Simulation summary

crystal, space group, method, remark, energy of mixing from TiAuIn2 and TiAuGa2 in the P4/mmm structure [meV/atom]
TiAuInGa, Pmmm, WC, doubtful: it includes the strain energy of another functional's geometry, 27.45